r²SCAN predicts that cubic ReO3 (space group Pm-3m) has an electrical resistivity of a square nanowire 8 nm wide at 300 K (r2SCAN) of 12.8 micro-ohm cm.

r2SCAN+rVV10 gives As3BaTc3 (space group P63/m) a calculated E_gap of 0.00 eV.

r²SCAN gives RhSn (space group P21/c) a ΔHf of -0.43 eV/atom.

r2SCAN+rVV10 gives C3O4Ti6 (space group R-3m) a V/N of 10.3 Å³/atom.

r²SCAN predicts that MnNaO4Sm (space group I4mm) has a crystallographic density Dx of 6.02 g/cm3 and a formation energy ΔEcp relative to the most competing phases of 10 meV atom⁻¹.

r²SCAN gives Sc4O4(OH)3F (space group Pm) a ΔHf of -3.05 eV/atom.

r2SCAN+rVV10 predicts that ZnSe6 (space group C2) has a ΔHf of -0.15 eV/atom.

r²SCAN predicts that GePt2 (space group Fm-3m) has a V/N of 16.5 Å³/atom.